According to DFT (PBEsol), Nb2Ru2Al [C2/m] has a calculated band gap of 0.00 eV.

At the HSE06 hybrid DFT level, a (11-20)-oriented film of Y2PtTe (roughly 10 angstroms thick, using the ordered phase's crystallographic axes, outermost platinum atoms replaced by palladium) shows a calculated band gap of 0.00 eV.

According to HSE06 hybrid DFT, Pb2CdS3 [Immm] has a calculated band gap of 1.19 eV.

At the HSE06 hybrid DFT level, the (101) surface of BaIr2B2 [I4/mmm] (11.1 Å film) shows a calculated band gap of 0.00 eV.